Simulation summary

HSE06+D3 run on indium(II) selenide (C2/m), -4.5% uniaxial strain along [001] finished: lowest zone-center optical phonon frequency (negative if imaginary) = 64.08 cm⁻¹
HSE06+BSE run on hafnon (hafnium orthosilicate) finished: E_b^exc of the direct-exciton ground state = 0.999 eV, spectral position of the lowest-energy bright exciton = 6.184 eV, index of refraction n at a wavelength of 589 nm accounting for electron-hole attraction = 2.025
MACE-MPA-0 (machine-learned potential) run on NiPd4 (I4/mmm), +2% uniaxial strain along [110], other dimensions held finished: energy relative to the unstrained structure = 3.426 meV per atom, uniaxial stress (tension positive) = 3.682 GPa
PBEsol run on ordered Mg0.4Cd0.4Zn0.2Se (I-4m2) finished: Debye temperature from elastic constants = 214.1 K